We ran DFT-LDA on Ti4Bi2SbAs5 (space group Pm) and found that its formation energy is -0.48 eV/atom.
We ran GGA-PBEsol on manganese rhodium bismuth antimonide (Mn2Rh2BiSb) (space group P-4m2) and found that its magnetic moment is 1.12 μB/atom.
When the Cr-Al-Ga compound CrAlGa3 (space group R-3m) is calculated with SevenNet-0 (machine-learned potential), the bulk modulus is 104 GPa.
We ran GGA-PBEsol on barium iridium tin oxide (BaIrSnO6) (space group P312) (remark: not the ground state) and found that its formation energy is -1.57 eV/atom.
We ran PET-OMat-S (machine-learned potential) on TaIrCu4 (space group F-43m) and found that its lowest optical phonon at the zone centre (negative if imaginary) is 100.8 cm⁻¹.
When magnesium tantalum nitride (Mg3TaN3) (space group Cmcm) is calculated with mBJ (remark: doubtful: the gap is so narrow that the bands may be crossed or inverted), the calculated band gap is 0.05 eV.
When ordered AgBTe1.5Se0.5 (space group C2) is calculated with DFT-LDA, the volume is 21.8 Å³/atom.
When Al2PSb (space group R3m) (+2.4% biaxial strain in the (0001) plane) is calculated with PBEsol on HSE06 bands + spin-orbit coupling (remark: doubtful), the electron mobility at 300 K (normal to the strained plane) is 1247 cm²/(V s) and the hole mobility at 300 K (normal to the strained plane) is 128.1 cm²/(V s).